gas-phase dissociation GaMe2(Me-amd) → GaMe(Me-amd) + CH3, Me-amd: N,N'-dimethylacetamidinato by r²SCAN-D4//ωB97X-D3(BJ) (remark: not checked against measurements) -> energy required to break the bond at T = 0 K 3.04 eV
the gas-phase dissociation InF2I → InFI + F by B2GP-PLYP-D3(BJ)//ωB97X-D3(BJ) (remark: not checked against measurements) -> energy required to break the bond at T = 0 K 4.34 eV
reaction WO2(NH2)2(g) → WO(NH2)2(g) + O(g) by CCSD(T)//ωB97X-D3(BJ) (remark: not checked against measurements) -> energy required to break the bond at T = 0 K 7.15 eV
gas-phase dissociation RuCp2 → RuCp + Cp by B2GP-PLYP-D3(BJ)//ωB97X-D3(BJ) (remark: not checked against measurements) -> energy required to break the bond at T = 0 K 6.29 eV
reaction Ru(OH)(g) → Ru(g) + OH(g) by CCSD(T)//ωB97X-D3(BJ) (remark: not checked against measurements; an atom's spin-orbit lowering may be too small) -> energy required to break the bond at T = 0 K 3.26 eV
gas-phase dissociation AsMe2(NCO) → AsMe(NCO) + CH3 by ωB97M-V//ωB97X-D3(BJ) (remark: not checked against measurements) -> energy required to break the bond at T = 0 K 2.71 eV
the gas-phase dissociation SbCl2I → SbCl2 + I by r²SCAN-D4//ωB97X-D3(BJ) (remark: not checked against measurements) -> energy required to break the bond at T = 0 K 2.16 eV
gas-phase dissociation NHtBu → tBu + NH, parent molecule: tert-butylaminyl radical by ωB97M-V//ωB97X-D3(BJ) (remark: not checked against measurements) -> energy required to break the bond at T = 0 K 3.30 eV
the gas-phase dissociation CF3SF5 → SF5 + CF3, parent molecule: trifluoromethylsulfur pentafluoride by r²SCAN-D4//ωB97X-D3(BJ) (remark: not checked against measurements) -> energy required to break the bond at T = 0 K 2.46 eV
the gas-phase dissociation CH3CO → CO + CH3, parent molecule: acetyl radical by PBE0-D3(BJ)//ωB97X-D3(BJ) (remark: not checked against measurements) -> energy required to break the bond at T = 0 K 0.77 eV
the gas-phase dissociation TaO2F → TaOF + O by B2GP-PLYP-D3(BJ)//ωB97X-D3(BJ) (remark: not checked against measurements) -> energy required to break the bond at T = 0 K 6.94 eV
the gas-phase dissociation GeCl3(NCO) → GeCl3 + NCO by B2GP-PLYP-D3(BJ)//ωB97X-D3(BJ) (remark: not checked against measurements) -> energy required to break the bond at T = 0 K 4.04 eV
gas-phase dissociation Rh(MeCp)2 → Rh(MeCp) + MeCp by r²SCAN-D4//ωB97X-D3(BJ) (remark: not checked against measurements) -> energy required to break the bond at T = 0 K 3.85 eV
gas-phase dissociation NiF(dmamp) → NiF + dmamp, dmamp: 1-dimethylamino-2-methyl-2-propoxo by B2GP-PLYP-D3(BJ)//ωB97X-D3(BJ) (remark: not checked against measurements) -> energy required to break the bond at T = 0 K 4.41 eV
gas-phase dissociation Zr(NH2)2(NMe2) → Zr(NH2)2 + NMe2 by ωB97M-V//ωB97X-D3(BJ) (remark: not checked against measurements; a ground state's spin is unsure; spin-contaminated) -> energy required to break the bond at T = 0 K 3.95 eV
the gas-phase dissociation YH3 → YH2 + H by PBE0-D3(BJ)//ωB97X-D3(BJ) (remark: not checked against measurements) -> energy required to break the bond at T = 0 K 2.89 eV
the gas-phase dissociation TiOCl2 → TiOCl + Cl by r²SCAN-D4//ωB97X-D3(BJ) (remark: not checked against measurements) -> energy required to break the bond at T = 0 K 4.77 eV
reaction SiH2ClBr(g) → SiH2Br(g) + Cl(g) by r²SCAN-D4//ωB97X-D3(BJ) (remark: not checked against measurements) -> energy required to break the bond at T = 0 K 4.55 eV
gas-phase dissociation HfCpCl → HfCl + Cp by B2GP-PLYP-D3(BJ)//ωB97X-D3(BJ) (remark: not checked against measurements; a ground state's spin is unsure; spin-contaminated) -> energy required to break the bond at T = 0 K 4.75 eV
the gas-phase dissociation TeOCl2 → TeOCl + Cl by CCSD(T)//ωB97X-D3(BJ) (remark: not checked against measurements) -> energy required to break the bond at T = 0 K 2.64 eV
SiCl3(OSiH3) → SiCl3 + SiH3O (gas phase) by ωB97M-V//ωB97X-D3(BJ) (remark: not checked against measurements) -> energy required to break the bond at T = 0 K 5.79 eV
the gas-phase dissociation acnac → CH3NCCHC(O)CH3 + CH3, parent molecule: the neutral radical of the 4-methylamino-3-penten-2-onato ligand by PBE0-D3(BJ)//ωB97X-D3(BJ) (remark: not checked against measurements) -> energy required to break the bond at T = 0 K 1.69 eV
gas-phase dissociation GeMe3(OSiH3) → GeMe2(OSiH3) + CH3 by PBE0-D3(BJ)//ωB97X-D3(BJ) (remark: not checked against measurements) -> energy required to break the bond at T = 0 K 3.35 eV
gas-phase dissociation AlCl(OtBu) → Al(OtBu) + Cl by B2GP-PLYP-D3(BJ)//ωB97X-D3(BJ) (remark: not checked against measurements) -> energy required to break the bond at T = 0 K 2.99 eV